Simulation summary

Within DFT (r2SCAN), V4Mo3Cr2 (C2/m) is found to have a shear modulus of 72.8 GPa, a Young's modulus of 198 GPa, a Poisson ratio of 0.36, a density of 8.11 g/cm³, a hydrostatic bulk modulus of 237 GPa and a universal anisotropy index of 1.3.

Within DFT (r2SCAN), the 193Ir Mössbauer parameters of TaWIr2 (Pmma) is found to have a mean isomer shift against Ir metal of 0.82 mm/s.